DFT results

Task: estimate the r2SCAN result for LaAuIn [P-62m].
Answer: mean Bader basin volume (La) 23.0 Å³, mean Bader basin volume (Au) 28.9 Å³ and mean Bader basin volume (In) 24.4 Å³

Q: What does r2SCAN give for In₂Sr₅ [Ibam, #72]?
A: The plasma frequency is 0.66 eV, the rms Fermi velocity is 1.95 ×10⁵ m/s, the resistivity times mean free path is 257 ×10⁻¹⁶ Ω m², the lowest plasma frequency is 0.42 eV, the highest plasma frequency is 0.82 eV and the resistivity times mean free path along best axis is 172 ×10⁻¹⁶ Ω m².

Q: What does r2SCAN give for PdNiP [P6̄2m, #189]?
A: The field gradient Vzz (Ni) is -1.38 ×10²¹ V/m², the field gradient's asymmetry (Ni) is 0.33, the quadrupole coupling size (Ni) is 5.39 MHz and the highest NQR line (Ni) is 2.74 MHz.

Q: What does r²SCAN+rVV10 shifted to the HSE06 gap give for YFrPo₂ [P6₃/mmc, #194]?
A: The calculated onset above band gap is 0.43 eV, the onset of direct absorption at 10 per μm is 2.56 eV, the direct absorption at 589 nm is 0.45 per μm and the efficiency of an ideal solar cell 0.5 μm thick by direct absorption is 16.3 %.

Task: estimate the r²SCAN+rVV10 result for C₃H₈ClNO₂ [P2₁/c, #14].
Answer: mean Bader basin volume (C) 7.2 Å³, mean Bader basin volume (H) 4.8 Å³, mean Bader basin volume (O) 15.8 Å³, mean Bader basin volume (N) 12.2 Å³ and mean Bader basin volume (Cl) 33.3 Å³

Q: What does r2SCAN give for ZnNi₃YB [P6/mmm, #191]?
A: The field gradient Vzz (Zn) is -5.36 ×10²¹ V/m², the field gradient's asymmetry (Zn) is 0.00, the quadrupole coupling size (Zn) is 15.8 MHz, the highest NQR line (Zn) is 4.74 MHz, the field gradient Vzz (B) is -0.23 ×10²¹ V/m² and the field gradient's asymmetry (B) is 0.00.

Task: estimate the r²SCAN+rVV10 result for Y2ZnSb [Amm2].
Answer: field gradient Vzz (Zn) -2.97 ×10²¹ V/m², field gradient's asymmetry (Zn) 0.85, quadrupole coupling size (Zn) 8.77 MHz, highest NQR line (Zn) 2.38 MHz, field gradient Vzz (Sb) -7.83 ×10²¹ V/m² and field gradient's asymmetry (Sb) 0.41

Q: What does r²SCAN+rVV10 give for U₂CeNa₃Se₆ [C2/m, #12]?
A: The mean electron mass is 0.38 m_e.